Calculated properties

CoPd (P6̄m2)
functional: WC
magnetic moment: 1.07 μB per atom
measured: CoPd (Fm-3m): saturation moment per atom = 1.16 μB (extrapolated to 0 K and infinite field, magnetic induction)

ordered ZnS₀.₂Te₀.₈ (R3m)
functional: r2SCAN
hole effective mass (harmonic mean over directions): 0.256 m0

Pt₂CuIn (P4/mmm)
functional: r2SCAN
electronic DOS in a window of about ±0.2 eV centered on the Fermi energy: 0.261 states/eV per atom
⟨v_F⟩: 6.768 10⁵ m/s

In₂NAs (P3m1)
functional: PBE
mean atomic volume: 22.3 A^3/atom